## α-quartz SiO2(0001) with 9.7 geminal silanols per nm², etch step (*O)SiF3 + H2O(g) → *OH + SiF3(OH)(g) (H2O breaking the last Si-O back bond; once the site has reacted with 1 HF), 1.44 nm² cell
r2SCAN+rVV10 results
interatomic Si-O distance in the activated complex (bond made by the reaction): 1.75 Å
interatomic O-H distance in the activated complex (bond made by the reaction): 1.19 Å
interatomic O-H distance in the activated complex (bond cleaved by the reaction): 1.27 Å
interatomic Si-O distance in the activated complex (bond cleaved by the reaction): 1.89 Å
ω<sub>imag</sub> at the TS, lower bound on its absolute value: 1027 cm^-1

## Si(100)-(2×1):H with one H on each dimer atom, etch step (*Si)Si(OH)3 + H2O2(g) → *Si(OH) + Si(OH)4(g) (H2O2 breaking the last Si-Si back bond; once the site has reacted with 2 H2O), surface area of 1.18 nm² per cell
r2SCAN+rVV10 results
Si-O distance at the transition state (a bond that the reaction forms, shorter of two): 2.86 Å
Si-O distance at the transition state (a bond that the reaction forms, longer of two): 2.97 Å
O···O separation in the transition state, a bond that is broken: 1.59 Å
Si···Si separation in the transition state, a bond that is broken: 2.51 Å
ω<sub>imag</sub> at the TS, lower bound on its absolute value: 291 cm^-1

## amorphous Al<sub>2</sub>O<sub>3</sub> with 7.2 OH/nm², reaction SiMe3(NMe2) → SiMe3* + NMe2* (SiMe3(NMe2) = (dimethylamino)trimethylsilane), A = 1.11 nm² per cell
r2SCAN+rVV10 results
remark: one patch of a glass that a learned potential made; the slab has a lower form
Si–O separation at the saddle point for the bond that forms: 1.87 Å
N–Al separation at the saddle point for the bond that forms: 1.87 Å
Si–N separation at the saddle point for the bond that breaks: 2.71 Å
lower bound on the imaginary frequency along the reaction coordinate at the transition state: 122 cm^-1